First-principles data

r²SCAN ΔSCF on r²SCAN+rVV10 geometries gives a surface Hf atom (bonded to 5 O, and to Cl of the adsorbate; 0.6 Å below the adsorbate-free surface's top heavy atom) beside intact adsorbed ZrCl4 on bare monoclinic HfO2(001) (coverage 0.95 per nm²) (remark: its lab check passed, but had no case like this; the surface is metastable, as it has a lower form; partly dissociated, with a bond stretched by over 18%; its calibration, in a metal, may not carry over; a bond of the surface opens; less sure for a transition metal in a compound) a Hf 4f7/2 core-level binding energy (CLBE, from the surface's pre-adsorption vacuum level, aligned to one measured peak) of 22.33 eV.